First-principles data

[HSE06 on r²SCAN geometries] reduced-density amorphous InGaZnO₄ (ρ = 5.24 g cm⁻³), Zn atom (bonded to 4 O at 1.90 to 2.07 Å), defect-free, quenched sample 4 (remark: such values missed their lab check; a learned potential made the glass): ⁶⁷Zn C_Q = 16.6 MHz